First-principles data

compound & symmetry & method & remark & energy of formation [eV/atom] \\
\hline
C28H14S2 & No. 2 & vdW-DF3-opt1 & doubtful: it includes the strain energy of another functional's geometry & 0.04 \\
Ir4FeLa2Si3 & No. 115 & DFT-HSE06 & not the ground state & -1.02 \\